crystal  space group  system  method  density of states within about 0.2 eV of the Fermi energy [states/eV per atom]  DOS spin polarization near E$_{F}$ [%]  largest on-site spin moment [μ_B]  strain energy per atom [meV/atom]  σ$_{uniaxial}$ (tensile > 0) [GPa]
BaCu3O4  Cmmm  +4.5% uniaxial strain along [001]  BEEF-vdW  0.283  9.50  0.313  5.011  2.433